{"compound": "orthorhombic Ba2La2O5", "space_group": "Pnma", "method": "r²SCAN shifted to the HSE06 gap", "photon energy hν at the 1 per micron onset of direct absorption [eV]": 4.72, "calculated absorption edge offset above E_g [eV]": 0.80, "photon energy hν at the 10 per micron onset of direct absorption [eV]": 5.38, "direct contribution to the absorption coefficient at 589 nm [per μm]": 0.00, "η_max of an ideal 0.5 μm thick solar cell (direct transitions only) [%]": 0.0}
{"compound": "triclinic C6H12BO4N2Br", "space_group": "P1", "method": "r²SCAN+rVV10 shifted to the HSE06 gap", "photon energy hν at the 1 per micron onset of direct absorption [eV]": 5.47, "calculated absorption edge offset above E_g [eV]": 0.05, "photon energy hν at the 10 per micron onset of direct absorption [eV]": 5.80, "direct contribution to the absorption coefficient at 589 nm [per μm]": 0.00, "η_max of an ideal 0.5 μm thick solar cell (direct transitions only) [%]": 0.0}
{"compound": "CsAl3P6O20", "space_group": "Aea2", "method": "r²SCAN shifted to the HSE06 gap", "photon energy hν at the 1 per micron onset of direct absorption [eV]": 8.62, "calculated absorption edge offset above E_g [eV]": 1.14, "photon energy hν at the 10 per micron onset of direct absorption [eV]": 9.56, "direct contribution to the absorption coefficient at 589 nm [per μm]": 0.00, "η_max of an ideal 0.5 μm thick solar cell (direct transitions only) [%]": 0.0}
{"compound": "monoclinic Cd(NO3)(OH)", "space_group": "P21/c", "method": "r²SCAN shifted to the HSE06 gap", "photon energy hν at the 1 per micron onset of direct absorption [eV]": 5.26, "calculated absorption edge offset above E_g [eV]": 0.13, "photon energy hν at the 10 per micron onset of direct absorption [eV]": 5.95, "direct contribution to the absorption coefficient at 589 nm [per μm]": 0.00, "η_max of an ideal 0.5 μm thick solar cell (direct transitions only) [%]": 0.0}